{"formula": "cubic ordered In0.25Al0.75As", "sg": "P-43m, #215", "case": "Zn at an interstitial site, an ordered alloy", "xc": "DFT (r2SCAN)", "distance from the Zn atom to its nearest neighbour, Al (charge 0) [Å]": 2.57}